Calculated properties

Q: What does r2SCAN give for La2Rh4GaSn3 (P-4m2) (remark: metallic, and in good metals electrons carry most of the heat)?
A: The K/G is 4.41, the speed of sound (longitudinal) is 4.23 km s⁻¹, the S-wave velocity VS is 1.77 km s⁻¹, the Debye sound velocity vD is 2.00 km s⁻¹, the T_Debye is 215 K and the minimum phonon thermal conductivity is 0.56 W m⁻¹ K⁻¹.

Task: estimate the r2SCAN result for NaGaS2 (#122).
Answer: modulus of the gallium nuclear quadrupole coupling e²Qq/h 13.1 MHz, frequency of the uppermost Ga NQR line 6.53 MHz, Vzz(S) 9.84 ×10²¹ V/m², electric field gradient asymmetry η at the sulfur nucleus 0.93, modulus of the sulfur nuclear quadrupole coupling e²Qq/h 16.5 MHz and frequency of the uppermost S NQR line 9.37 MHz

Q: What does r2SCAN+rVV10 give for C26H14F4I2N6 (#2)?
A: The cell volume per atom is 11.3 A^3/atom.

Q: What does HSE06 give for CuGeIrS4 (#74)?
A: The calculated lowest direct bandgap is 1.42 eV, the calculated energy gap including spin-orbit interaction is 1.38 eV and the calculated minimum direct band gap with spin-orbit coupling is 1.43 eV.